Simulation summary

Calculations on TaRhNi2 intermetallic (I4/mmm) with PBEsol (remark: doubtful: the average over energy may be far from the value at the Fermi level itself, and can even change the other way) yield an electronic density of states near the Fermi level (within about 0.2 eV) of 0.753 states/eV per atom. With PBEsol, we obtain for hafnium gallium carbide (Hf6Ga2C) (P4/mmm) (constrained to the Ti6Ga2C lattice) an electronic density of states near the Fermi level (within about 0.2 eV) of 0.590 states/eV per atom. With r2SCAN+SOC, we obtain for ZnAu2Al intermetallic (Cm) an electronic density of states near the Fermi level (within about 0.2 eV) of 0.215 states/eV per atom and an average electron speed at the Fermi level of 10.90 10⁵ m/s. Calculations on GaAl3N3P (Cm) ((010) biaxial strain, ε = +1.5%) with PBEsol yield an electronic density of states near the Fermi level (within about 0.2 eV) of 0.067 states/eV per atom, a strain energy per atom of 4.615 meV atom⁻¹ and a mean in-plane stress σ_∥ (positive = tensile) of 3.632 GPa. Calculations on AlGa intermetallic (P-6m2) with WC yield an electronic density of states near the Fermi level (within about 0.2 eV) of 0.419 states/eV per atom, a direction-averaged Drude plasma frequency of 13.18 eV, a Drude plasma frequency for light polarized in the basal plane of 12.68 eV, a c-axis unscreened plasma energy of 14.14 eV, a directionally averaged resistivity–mean free path product of 4.780 10⁻¹⁶ Ω m² and an ab-plane ρ × λ of 5.160 10⁻¹⁶ Ω m². Calculations on In3Au4Zn intermetallic (P4/mmm) (constrained to the Mg3Au4Zn lattice) with rSCAN yield an electronic density of states near the Fermi level (within about 0.2 eV) of 0.307 states/eV per atom. With OFR2, we obtain for ScZrZn6 intermetallic (P-6m2) (constrained to the YZrZn6 lattice) an electronic density of states near the Fermi level (within about 0.2 eV) of 0.466 states/eV per atom. With PBEsol, we obtain for lanthanum oxide (LaO) (I-43m) an electronic density of states near the Fermi level (within about 0.2 eV) of 0.740 states/eV per atom.